* CdI2-type hafnium(IV) selenide, ε_biax = +3% in the (0001) plane: PBE+rVV10L lowest zone-centre optic mode frequency (negative when imaginary) 89.33 cm-1
* ordered Hf0.5Zr0.5O2 (#59): PBE formation energy from the elements -3.40 eV per atom
* Ba2LaTaO6 (R-3), +3% biaxial strain in the (0001) plane: PW91 computed minimum direct band gap 3.483 eV
* AlScZnSe4 (#160), P = 4 GPa: MACE-MPA-0+D3(BJ) (machine-learned potential) volume per atom 22.1 A^3/atom